Calculations on PdP3 (Im-3) with DFT-PBEsol yield a magnetic moment per atom of 0.0 μ_B/atom.

Calculations on NbTcSi (P-62m) with DFT-r2SCAN yield a magnetic moment per atom of 0.0 μ_B/atom.

With r2SCAN+U, we obtain for LiAgCu2O4 (C2/m) a magnetic moment per atom of 0.0 μ_B/atom.

Calculations on GeO2 (C2/c) with B3LYP yield a magnetic moment per atom of 0.0 μ_B/atom.

With DFT-r2SCAN, we obtain for Pd2Ga2Al (P-3m1) a magnetic moment per atom of 0.0 μ_B/atom.

With DFT-r2SCAN, we obtain for CaNiCo2O6 (C2/m) a magnetic moment per atom of 0.0 μ_B/atom.

Calculations on PtGeO4 (I4_1md) with DFT-r2SCAN yield a magnetic moment per atom of 0.0 μ_B/atom.

With DFT-r2SCAN, we obtain for La4NiOs6Pt (R-3m) a magnetic moment per atom of 0.0 μ_B/atom.